DFT (LDA) run on GaB2NP2 in P3m1 finished: reciprocal of the direction-averaged inverse hole effective mass = 0.379 mₑ
mTASK run on vacancy-ordered double perovskite Rb2SeBr6, at a pressure of 4 GPa finished: reciprocal of the direction-averaged inverse hole effective mass = 1.342 mₑ
r2SCAN+rVV10 run on W2Mo2SeTe7 in P3m1 finished: reciprocal of the direction-averaged inverse hole effective mass = 1.482 mₑ
WC run on Zn4Te2SSe in Cm finished: reciprocal of the direction-averaged inverse hole effective mass = 0.250 mₑ